DFT results

| Crystal | Symmetry | Theory | Remark | ΔE_mix vs. C2/m InSnI₃ and C2/m InSnBr₃ [meV/atom] |
|---|---|---|---|---|
| InSnIBr₂ | C2/m, No. 12 | LDA | doubtful: it includes the strain energy of another functional's geometry | 3.141 |